Simulation summary

crystal & space group & case & functional & remark & ⁴⁷Ti anisotropic hyperfine coupling b (A∥ = a + 2b) [MHz] \\
\hline
MgO & - & Ti–vacancy defect pair (Ti_Mg–V_O), charge 0, spin 1, about C4v symmetry, nucleus: Ti with 5 O at 2.14 to 2.27 Å, part of the defect and with the most spin & HSE06 & transition-metal guests' couplings missed their lab check; the orbital term is left out, and may be large & -7.34 \\
rutile TiO2 & P42/mnm & W incorporated on the Ti sublattice (W_Ti), charge 0, spin 1, about Cs symmetry, nucleus: Ti with 6 O at 1.99 to 2.06 Å, with the most spin & DD-PBE0 on HSE06 geometries & hardly checked against measurements for such a metal; the orbital term is left out, and may be large & 5.65 \\
monoclinic HfO2 & P21/c & Sn–Ti defect pair (Sn_Hf–Ti_Hf), charge -1, spin 1/2, about C1 symmetry, nucleus: Ti with 7 O at 2.02 to 2.28 Å, part of the defect and with the most spin & r2SCAN on HSE06 geometries & transition-metal guests' couplings missed their lab check; the orbital term is left out, and may be large; in a test radical the isotropic part was over 25% off the all-electron value & -15.3 \\
4H-SiC & - & Ti–H defect pair (Ti_Si–H_i), 4H polytype, charge 0, spin 1/2, on the quasi-cubic site of Si, about Cs symmetry, nucleus: Ti with 1 H at 1.78 Å and 5 C at 1.98 to 2.55 Å, part of the defect and with the most spin & HSE06 & transition-metal guests' couplings missed their lab check; this charge is never the stable one; the orbital term is left out, and may be large & 12.7 \\